formula & symmetry & case & method & remark & substitution energy E_sub [eV] \\
\hline
Hf2ZrAl & P4/mmm & Pb substituting for Al, 1 in 8 & r²SCAN-L & doubtful: it includes the strain energy of another functional's geometry & 0.88 \\